First-principles data

## nitrogen substituting for oxygen near the interface of amorphous Al$_{2}$O$_{3}$ on amorphous InGaZn$_{4}$O$_{7}$, distance from interface 1 into the amorphous InGaZn$_{4}$O$_{7}$: 2.2 Å
HISS results
remark: one site in one model; a metastable level in HSE06; the same calculation in HSE06 missed its lab check
transition level above valence band of amorphous InGaZn4O7 (+1/0): 1.14 eV

## silicon substituting for hafnium near the interface of amorphous HfO$_{2}$ on amorphous InGaZn$_{4}$O$_{7}$, 2.5 Å deep in the a-HfO$_{2}$ layer measured from interface 1, bonded to 7 O
TASK results
remark: one site in one model; a metastable level in HSE06; includes a wider rearrangement of the stack; not converged with the cell's size; the same calculation in HSE06 missed its lab check
transition level above valence band of amorphous InGaZn4O7 (+1/0): 0.44 eV